* gas-phase dissociative electron attachment e⁻ + Ta(O)H(OiPr)2 → TaO(OiPr)2 + H⁻: PBE0-D3(BJ)//ωB97X-D3(BJ) (remark: not checked against measurements) thermodynamic energy threshold E_thr at 0 K 2.79 eV
* gas-phase dissociative electron attachment e⁻ + InMe2(CF3) → InMe(CF3)⁻ + CH3: r²SCAN-D4//ωB97X-D3(BJ) (remark: not checked against measurements) thermodynamic energy threshold E_thr at 0 K 0.46 eV
* the gas-phase dissociative ionization e⁻ + MnF2 → MnF + F⁺ + 2 e⁻: CCSD(T)//ωB97X-D3(BJ) (remark: not checked against measurements) thermodynamic energy threshold E_thr at 0 K 22.92 eV
* gas-phase DEA reaction e⁻ + BBr → B⁻ + Br: CCSD(T)//ωB97X-D3(BJ) (remark: not checked against measurements) thermodynamic energy threshold E_thr at 0 K 4.07 eV